Compound & Space group & Theory & Result & observed \\
\hline
Ag1 In1 Se4 Sn1 & I-4 & r2SCAN+rVV10 & ρ 5.63 g/cc; E_hull (compound itself excluded from the hull) 18 meV/atom; E_coh 3.33 eV atom⁻¹ & - \\
Rb3B3C12N3H2 & P321 & r²SCAN & ρ 2.57 g/cc; E_hull (compound itself excluded from the hull) 19 meV/atom; E_coh 6.12 eV atom⁻¹; DOS(EF) 0.12 per eV per atom & - \\
Bi2 O6 Zn1 & P42/mnm & r²SCAN & ρ 8.35 g/cc; E_hull (compound itself excluded from the hull) 48 meV/atom; E_coh 3.62 eV atom⁻¹ & - \\
AlB2-type YSi2 & - & r²SCAN & ρ 4.21 g/cc; E_hull (compound itself excluded from the hull) 98 meV/atom; E_coh 5.04 eV atom⁻¹; DOS(EF) 0.60 per eV per atom & density = 4.265 g/cm³ (hexagonal, X-ray) \\
KNbSe2 & Cm & r2SCAN+rVV10 & ρ 5.10 g/cc; E_hull (compound itself excluded from the hull) 33 meV/atom; E_coh 4.45 eV atom⁻¹ & - \\
B22 P4 S3 & C2/m & r²SCAN & ρ 2.61 g/cc; E_coh 5.79 eV atom⁻¹ & - \\
Ac1 Na1 S2 & R-3m & r2SCAN+rVV10 & ρ 4.84 g/cc; E_hull (compound itself excluded from the hull) 6 meV/atom; E_coh 4.89 eV atom⁻¹ & - \\
Nb1 O15 V5 & Cm & r²SCAN & ρ 3.55 g/cc; E_hull (compound itself excluded from the hull) 64 meV/atom; E_coh 5.94 eV atom⁻¹ & - \\
Th4GeSi & I422 & r²SCAN & ρ 10.30 g/cc; E_hull (compound itself excluded from the hull) 9 meV/atom; E_coh 5.98 eV atom⁻¹; DOS(EF) 0.61 per eV per atom & - \\
Dy1 Sb1 Zr1 & I4/mmm & r²SCAN & ρ 8.24 g/cc; E_hull (compound itself excluded from the hull) -6 meV/atom; DOS(EF) 0.94 per eV per atom & - \\
Ba1 Ga2 Zn2 & I4/mmm & PBEsol & ρ 6.39 g/cc; E_hull (compound itself excluded from the hull) 12 meV/atom; DOS(EF) 0.43 per eV per atom & - \\
Bi3 Pd1 & Pnma & r2SCAN+rVV10 & ρ 11.10 g/cc; E_hull (compound itself excluded from the hull) 51 meV/atom; E_coh 3.14 eV atom⁻¹; DOS(EF) 0.42 per eV per atom & - \\
Cr2 O6 V1 Zr1 & R3 & r²SCAN & ρ 5.34 g/cc; E_hull (compound itself excluded from the hull) 65 meV/atom; E_coh 6.17 eV atom⁻¹ & - \\
Hg1 Na2 O4 Si1 & I-4 & r²SCAN & ρ 5.04 g/cc; E_hull (compound itself excluded from the hull) 56 meV/atom; E_coh 4.29 eV atom⁻¹ & - \\
wurtzite-derived orthorhombic ZnSnN2 & Pna21 & r2SCAN+rVV10 & ρ 6.59 g/cc; E_hull (compound itself excluded from the hull) -107 meV/atom; E_coh 3.84 eV atom⁻¹ & - \\
BeB2O4 & I-42d & r²SCAN & ρ 3.42 g/cc; E_hull (compound itself excluded from the hull) 124 meV/atom; E_coh 6.52 eV atom⁻¹ & - \\
AlMoO3 & P-6m2 & r2SCAN+U & ρ 5.39 g/cc; E_hull (compound itself excluded from the hull) 13 meV/atom & - \\
HgTe2 & Pa-3 & r2SCAN+rVV10 & ρ 7.95 g/cc; E_hull (compound itself excluded from the hull) 105 meV/atom; E_coh 1.90 eV atom⁻¹; DOS(EF) 0.17 per eV per atom & - \\
F6 K2 Ni1 & Fm-3m & r²SCAN & ρ 3.22 g/cc; E_hull (compound itself excluded from the hull) -76 meV/atom; E_coh 3.76 eV atom⁻¹ & - \\
Bi8 Ga4 Rb4 Sb4 Sn1 Zn6 & I-42m & r²SCAN & ρ 6.66 g/cc; E_hull (compound itself excluded from the hull) 20 meV/atom; E_coh 2.25 eV atom⁻¹ & - \\
CmScRh2 & P4/mmm & r²SCAN & ρ 11.12 g/cc; E_hull (compound itself excluded from the hull) 52 meV/atom; E_coh 5.54 eV atom⁻¹; DOS(EF) 0.41 per eV per atom & - \\
Co1 Ir2 Se4 & Fd-3m & r²SCAN & ρ 9.01 g/cc; E_hull (compound itself excluded from the hull) 12 meV/atom; E_coh 4.50 eV atom⁻¹ & - \\
F7 Fe2 & Imma & r2SCAN+U & ρ 3.29 g/cc; E_hull (compound itself excluded from the hull) 27 meV/atom & - \\
Ga1 La2 N3 & Cmc21 & r²SCAN & ρ 6.51 g/cc; E_coh 5.35 eV atom⁻¹ & Ga1 La2 N3 (phase not stated): density = 6.97 g/cm³ (167 K, calculated from X-ray cell) \\
MnNi4Al3 & Im-3m & r²SCAN & ρ 6.48 g/cc; E_hull (compound itself excluded from the hull) 24 meV/atom; E_coh 4.64 eV atom⁻¹; DOS(EF) 0.37 per eV per atom & - \\
B1 F7 S1 & P3m1 & rev-vdW-DF2 & ρ 2.14 g/cc; E_hull (compound itself excluded from the hull) 14 meV/atom & - \\
TiVSi4 & F222 & r²SCAN & ρ 4.43 g/cc; E_hull (compound itself excluded from the hull) 28 meV/atom; E_coh 5.15 eV atom⁻¹; DOS(EF) 0.31 per eV per atom & - \\
Ba1 Cu1 O2 & Cmcm & r2SCAN+U & ρ 5.86 g/cc; E_hull (compound itself excluded from the hull) -25 meV/atom & - \\
Cd2 La1 Li2 Sb4 Sc1 & P-3m1 & PBEsol & ρ 5.81 g/cc; DOS(EF) 0.04 per eV per atom & - \\
Sb1 Se3 Sn1 & P-3m1 & r²SCAN & ρ 5.68 g/cc; E_hull (compound itself excluded from the hull) 38 meV/atom; E_coh 3.00 eV atom⁻¹; DOS(EF) 0.10 per eV per atom & - \\
Ge1 Lu5 Pb3 & C2/m & r²SCAN & ρ 10.96 g/cc; E_hull (compound itself excluded from the hull) 2 meV/atom; E_coh 4.44 eV atom⁻¹; DOS(EF) 0.32 per eV per atom & - \\
Ge1 Os1 & Pnma & r²SCAN & ρ 14.70 g/cc; E_coh 5.88 eV atom⁻¹; DOS(EF) 0.619 per eV per atom & - \\